Calculated properties

formula & theory & remark & log10(k_obs/s⁻¹) under pseudo-first-order conditions, 100 Pa co-reactant, 200 °C & log10(k_obs/s⁻¹) under pseudo-first-order conditions, 100 Pa co-reactant, 300 °C & log10(k_obs/s⁻¹) under pseudo-first-order conditions, 100 Pa co-reactant, 400 °C \\
\hline
gas-phase reaction RuCp(allyl)(CO) + H2 → Ru(allyl)H(CO) + CpH & transition-state theory on ωB97M(2)//PBE0-D3(BJ) & not checked against measurements; the saddle lies below the separated products; far from the other functionals; oxidative addition wasn't searched & -19.5 & -15.0 & -12.1 \\